Computed values

a mean-field microkinetic model on rev-vdW-DF2 (worse than guessing on published processes) predicts that the MoCl₅/SiH₂I₂ thermal ALD process for MoSi₂ on Si-terminated hexagonal MoSi₂(101̄1) (doses: 10 Pa for 2 s then 100 Pa for 10 s, with 5 s purges) (remark: this model missed its lab check; some by-products' volatility is assumed; saturation is unsure, as dense layers rebuild the surface; no growth of MoSi2; that may be false, as this functional puts deposition too far uphill; the amount may depend on the film's assumed reach) has a net Mo growth per cycle (300 °C) of -0.086 atoms/nm² and a net Si growth per cycle (300 °C) of -0.17 atoms/nm².